DFT results

r²SCAN gives Ga3Ag3Mg2 [Pmmm] an enthalpy of formation of -0.09 eV atom⁻¹.